DFT results

Task: estimate the r²SCAN+rVV10 result for a neutral In vacancy in AgIn2AlSb2Te2 (P-4m2) (In-rich).
Answer: E_f 2.3 eV